First-principles data

Crystal	Case	Method	Remark	Equilibrium defect charge state across the full band gap of Al₀.₂₅Ga₀.₇₅N [e]
nitrogen dangling bond with two Al neighbours and one Ga neighbour plus an added H atom, near the interface of Si₃N₄ grown on the polar faces of Al₀.₂₅Ga₀.₇₅N	at a depth of 1.0 Å in Al₀.₂₅Ga₀.₇₅N, measured from interface 2 between its N face (000-1) and Si₃N₄	HSE06 hybrid DFT	one site in one model; shallow levels aren't counted; a lower structure may be missing	0.00